{"compound": "Cr1 Pt12 Zn3", "space_group": "P4/mmm", "method": "r²SCAN+rVV10", "density of states within about 0.4 eV of the Fermi level [states/eV per atom]": 0.781, "spin polarisation near the Fermi level [%]": 13.42, "largest spin moment on one atom [μB]": 2.959}
{"compound": "Co2 Hf1 Si6 Ti1 Zr2", "space_group": "Cm", "method": "r²SCAN-L", "density of states within about 0.4 eV of the Fermi level [states/eV per atom]": 0.714}
{"compound": "As1 O4 Ta1", "space_group": "P-4m2", "method": "DFT-r2SCAN", "formation energy [eV per atom]": -1.98}
{"compound": "Co4Ni3Ga", "space_group": "I4/mmm", "method": "MACE-MPA-0 (machine-learned potential)", "elastic constant C44 [GPa]": 116.3, "Poisson's ratio (Hill average)": 0.305, "longitudinal speed of sound in a polycrystal [km/s]": 5.853, "transverse speed of sound in a polycrystal [km/s]": 3.099, "elastic Debye temperature [K]": 460.0}
{"compound": "Ga1 N4 Sc2 Y1", "space_group": "Pmmm", "method": "DFT-PBEsol", "remark": "doubtful", "mean electron effective mass [electron masses]": 0.21}
{"compound": "Ba2 O4 Ta1", "space_group": "I4/mmm", "system": "uniaxially strained by +1.6% along [001]", "method": "MACE-MPA-0 (machine-learned potential)", "volume [Å³ per atom]": 17.1}
{"compound": "BaAl2Hf2O8", "space_group": "P-3", "method": "DFT-r2SCAN", "elastic Debye temperature [K]": 291.8}
{"compound": "Fe2 O1 Sc4", "space_group": "I4/mmm", "method": "PBEsol+DMFT", "largest lasting moment of a d shell in the paramagnet [μB]": 1.328, "largest instantaneous moment of a d shell [μB]": 2.121, "mass enhancement of the quasiparticles": 2.378}
{"compound": "NaNiTl2F6", "space_group": "I4/mmm", "method": "DFT-PBEsol", "formation energy [eV per atom]": -1.90}
{"compound": "Hf2 N5 V3", "space_group": "P-6m2", "method": "DFT-r2SCAN", "volume [Å³ per atom]": 9.9}
{"compound": "Au1 In1 Nb1", "space_group": "P6₃/mmc", "method": "DFT-PBEsol", "remark": "without LO-TO splitting", "highest zone-center phonon frequency [cm⁻¹]": 193}
{"compound": "F4 H1 Tl5", "space_group": "C2/m", "method": "DFT-HSE06", "calculated smallest direct gap [eV]": 2.188}